DFT results

LAK on r²SCAN geometries predicts that an O atom (bonded to 2 In and 1 Zn; 3.81 Å from the defect) at an O vacancy holding one H (charge -1; as H on metal; the missing O was bonded to 2 In, 1 Ga and 1 Zn; nearest metals Zn at 1.6 Å, In at 2.0 Å, In at 2.7 Å, Ga at 3.3 Å and Zn at 3.4 Å) in low-density amorphous structure of InGaZnO$_4$ at 5.53 grams per cubic centimetre (remark: such values missed their lab check; a learned potential made the glass; metals trap two of the electrons, and in HSE06 such forms are almost never as stable as charge +1; includes a lasting rearrangement of the glass) has a C_Q(¹⁷O) of 4.01 MHz.
ωB97M-V//ωB97X-D3(BJ) gives the gas-phase reaction MoO2Br2 + SiH(OSiH3)3 → MoO2(Si(OSiH3)3)Br + HBr (second reactant: a molecular model of a hydride; surface modeled: silica) (remark: not checked against measurements; another of the model's groups binds in the highest saddle, which may lie too low) a ΔH‡(298 K) relative to separated reactants on the singlet surface of 155.8 kJ/mol.
LAK on r²SCAN geometries predicts that an In atom (neighbours O at 2.12, 2.14, 2.21, 2.28 and 2.37 Å; H at 1.82 Å; nearest metal Zn at 3.06 Å; 1.82 Å from the defect) at interstitial H (charge -1; as H on metal; nearest metals In at 1.8 Å, In at 2.0 Å, Ga at 2.1 Å, In at 2.6 Å and In at 3.5 Å) in amorphous In-Ga-Zn-O (In:Ga:Zn = 4:2:3) (remark: such values missed their lab check, which had only other elements; a learned potential made the glass; usually not the lowest form at this charge) has a C_Q (e²qQ/h) of ¹¹⁵In of -176 MHz and a η$_Q$ of 0.87.
HSE06-D3//r²SCAN+rVV10 gives adsorbed ZrCl$_4$ on fluorinated monoclinic-phase HfO$_2$(001) with a bridging F density of 7.6 nm⁻² (coverage 0.95 per nm², intact) (remark: not checked against measurements; one of several forms of this termination; the surface is metastable, as it has a lower form) an E$_{slab}$+ads − E$_{slab}$ − E$_{ads}$,free of -2.68 eV.
RPBE//r²SCAN+rVV10 gives the reaction B2H6(g) → BH3* + BH3(g) (dissociative adsorption) at the two atoms of one dimer (bare Ge and bare Ge) on Si(001)-(2×1) with all other surface sites capped by H (2.36 nm² cell) (remark: not checked against measurements) an adsorption energy before reaction (negative if bound) of 0.18 eV and an E$_{rxn}$ (separated products vs. separated reactants) of 0.90 eV.
HSE gives the nitrogen–vacancy pair moving on the oxygen sublattice in low quartz (silicon dioxide) (path: the lowest for long-range travel along one line, charge -1) (remark: a rival form or path lies close; not checked against measurements) a minimum eigenvalue of ΔP$_{ij}$ = P$_{ij}$(saddle) − ⟨P$_{ij}$(ground state)⟩, averaged over orientations, P being the elastic dipole tensor (positive for expansion) of -14.5 eV, an intermediate principal value of the saddle-point elastic dipole tensor relative to the orientation-averaged ground state (positive = expansive) of 3.3 eV and a max. principal value of the migration dipole tensor, transition state minus orientational average of the ground state (> 0 for expansion) of 6.1 eV.
ωB97M-V//r²SCAN+rVV10 predicts that SiMeCl3 adsorbed on hydroxylated anatase TiO2(001), with 4.7 terminal OH per nm² (coverage 0.78 per nm², intact) (remark: not checked against measurements; the real surface's reconstruction is left out) has an E$_{slab}$+ads − E$_{slab}$ − E$_{ads}$,free of -0.84 eV.
r²SCAN gives a dangling bond on an As atom back-bonded to one As, one Ga and one In, near the interface between Al$_2$O$_3$ and In$_{0.5}$Ga$_{0.5}$As(001) terminated by As (1.3 Å into the In0.5Ga0.5As from interface 1, the upper As-terminated (001) face of In0.5Ga0.5As against Al2O3, total charge 0, reaction: As-H + H2O → As-OH + H2) (remark: one path at one site in one model; an end point may not be fully relaxed; more than one step, with one saddle converged; not checked against measurements) an E$_a$,fwd of 1.59 eV.
RPBE gives H2S adsorbed on bare CoSi2(111), ending in a Si-Co-Si trilayer (coverage 0.91 per nm², intact) (remark: not checked against measurements; at best metastable, as a reacted form is lower in r2SCAN+rVV10) an E$_{slab}$+ads − E$_{slab}$ − E$_{ads}$,free of -0.19 eV.
PBE0-D3(BJ)//ωB97X-D3(BJ) gives gaseous RuH2F⁻ (triplet, anion of: fluorodihydridoruthenium) (remark: the singlet is spin-contaminated, so the true gap is probably about twice this) a ΔE$_{elec}$(singlet − triplet) of 0.41 eV.
r²SCAN+rVV10 gives antipolar Pbca ZrO$_2$ co-doped with 12.5% La and 6.25% Si on the cation sublattice and charge-compensated by 3.12% vacancies on the O sublattice (stress-free, one quasi-random Zr26La4Si2O62 cell) (remark: not checked against measurements) a smallest of the three pseudocubic lattice parameters of 5.094 Å, a median of the three pseudocubic lattice parameters of 5.161 Å and a largest pseudocubic lattice parameter of 5.310 Å.
r²SCAN+rVV10 predicts that a free-standing (101) film of 8 cation layers cut from polar orthorhombic (Pca21) ZrO2 (polar axis c, 1×2 cell, with 1 × (OH⁻ added on the positive face and H⁺ added on the negative face) per 74 Å² cell) (remark: not checked against measurements) has an average metal–oxygen bond distance for O bonded to 2 cations at the positively poled surface of 2.01 Å, a mean Bader charge of 2-coordinate oxygen at the positively polarised face of -1.27 e, an average metal–oxygen bond distance for O bonded to 3 cations at the positively poled surface of 2.14 Å, a mean Bader charge of 3-coordinate oxygen at the positively polarised face of -1.33 e, a mean metal–OH distance for OH bonded to 2 metal atoms at the positive polar face of 2.25 Å and a mean atoms-in-molecules (AIM) charge of OH shared by 2 cations on the positively poled face of -0.69 e.
r²SCAN+rVV10 gives the reaction O(surface) + Cl2(g) → 2 Cl(surface) + 1/2 O2(g) on initially clean α-Al$_2$O$_3$(0001) surface with 5.1 O atoms per nm² each replaced by 2 Cl (1.37 nm² cell) (remark: not checked against measurements; a rebuilt layer, which a real surface needn't reach) an integral reaction energy at this coverage, averaged from zero coverage of -0.33 eV.
r²SCAN gives an O atom (bonded to 4 Ga; 2.82 Å from the defect) at an O vacancy (charge +2; the missing O was bonded to 3 Ga; nearest metals Ga at 1.9 Å, Ga at 2.1 Å, Ga at 2.3 Å, Ga at 3.0 Å and Ga at 3.1 Å) in non-crystalline Ga$_2$O$_3$ (remark: not checked against measurements; a learned potential made the glass; includes a lasting rearrangement of the glass; without the cell's charged background, about 0.2 eV higher per unit of positive charge; with the core hole its sign may differ) an initial-state O 1s core-level shift (CLS) from the mean O binding energy in the defect-free film of 0.76 eV and an initial-state chemical shift of the O 1s XPS binding energy from the same atom's defect-free value of 0.34 eV.
scalar-relativistic r²SCAN gives a free pair of neutral sodium and hafnium atoms (lowest electronic state found, spin-unrestricted) an expectation value of the total spin-squared operator S² at r = 0.25 Å of 0.77, an expectation value of the total spin-squared operator S² at r = 0.3 Å of 0.76, an expectation value of the total spin-squared operator S² at r = 0.35 Å of 0.75, an expectation value of the total spin-squared operator S² at r = 0.4 Å of 0.75, an expectation value of the total spin-squared operator S² at r = 0.45 Å of 0.75 and an expectation value of the total spin-squared operator S² at r = 0.5 Å of 0.75.
PBE0-D3(BJ)//ωB97X-D3(BJ) gives the reactant complex of the gas-phase oxygen transfer PtCl2(CO) + N2O → PtOCl2(CO) + N2 (singlet) (remark: not checked against measurements; strong spin-orbit coupling is left out) a H(298 K) − ΣH(free reactants, 298 K) of -56.1 kJ/mol.